DFT results

4H-SiC [P63mc], F on C's site next to vanadium (V, which isn't a vacancy) on Si's site, 4H polytype, charge +1, spin 3/2, on the hexagonal site of C and the quasi-cubic site of Si, about C1 symmetry, nucleus: F with 2 Si at 1.91 Å and 1 V at 2.05 Å, part of the defect, 2.05 Å from the atom with the most spin by DD-PBE0 on HSE06 geometries (remark: this charge is never the stable one; a state with opposed spins is lower; the ground state is unsure) → ¹⁹F isotropic hfc constant 317 MHz, anisotropic ¹⁹F hyperfine constant b (A∥ = a + 2b) 25.8 MHz, spin density integrated over the atom's Voronoi cell 0.145 electrons
cubic indium oxide, fluorine–magnesium defect pair (F_i–Mg_In), charge -1, spin 1/2, on the In site with 6 O at a mean 2.18 Å, about C1 symmetry, nucleus: F with 2 In at 2.13 to 2.16 Å and 1 O at 2.33 Å, part of the defect, 2.33 Å from the atom with the most spin by PBEsol on HSE06 geometries (remark: a lower, rearranged state exists; in a test radical the isotropic part was over 25% off the all-electron value) → ¹⁹F isotropic hfc constant 53.3 MHz, anisotropic ¹⁹F hyperfine constant b (A∥ = a + 2b) 138 MHz
α-alumina [R-3c, no. 167], fluorine–carbon defect pair (F_O–C_Al), charge +3, spin 1/2, about C1 symmetry, nucleus: F with 2 Al at 1.86 to 1.87 Å, part of the defect, 2.78 Å from the atom with the most spin by hybrid DFT (HSE06) (remark: in a test radical the isotropic part was over 25% off the all-electron value) → ¹⁹F isotropic hfc constant -4.68 MHz, anisotropic ¹⁹F hyperfine constant b (A∥ = a + 2b) 2.77 MHz